| formula | symmetry | theory | result | experiment |
|---|---|---|---|---|
| LiSbO₃ (lithium antimonate) | Pnna | r²SCAN | theoretical density 5.42 g/cm3; energy above the convex hull of competing phases -51 meV atom⁻¹; cohesive energy per atom 4.38 eV/atom | - |
| defect chalcopyrite HgAl₂Se₄ | - | r²SCAN | theoretical density 5.19 g/cm3; energy above the convex hull of competing phases -36 meV atom⁻¹; cohesive energy per atom 3.37 eV/atom | HgAl2Se4 (spinel, Fd-3m): density = 6.06 g/cm³ (metastable high-pressure phase, X-ray density) |
| Sb₁₂B₂O₂₁ | P1 | r²SCAN | theoretical density 5.01 g/cm3; energy above the convex hull of competing phases 35 meV atom⁻¹; cohesive energy per atom 4.47 eV/atom | - |
| LiCoO2 | Fd-3m | r2SCAN+rVV10 | theoretical density 5.19 g/cm3; energy above the convex hull of competing phases -53 meV atom⁻¹; cohesive energy per atom 4.87 eV/atom | LiCoO2 (α-NaFeO2 type, R-3m): density = 5.16 g/cm³ |
| BaHS(BH₄) | Cm | r²SCAN | theoretical density 2.61 g/cm3; energy above the convex hull of competing phases 35 meV atom⁻¹; cohesive energy per atom 3.50 eV/atom | - |
| Mg₂NiPdSb₂ | R3m | r2SCAN+rVV10 | theoretical density 6.54 g/cm3; energy above the convex hull of competing phases 9 meV atom⁻¹; cohesive energy per atom 3.64 eV/atom; Fermi-level density of states 0.44 per eV per atom | - |
| Cs₃K₂ThP₃ | C2/m | r2SCAN+rVV10 | theoretical density 3.66 g/cm3; energy above the convex hull of competing phases 69 meV atom⁻¹; cohesive energy per atom 2.99 eV/atom | - |
| InCl | P63mc | r²SCAN | theoretical density 3.44 g/cm3; energy above the convex hull of competing phases 116 meV atom⁻¹; cohesive energy per atom 2.71 eV/atom | InCl (P213): cohesive energy = 2.95 eV per atom; InCl (cubic, P213): density = 4.19 g/cm³ (298 K) |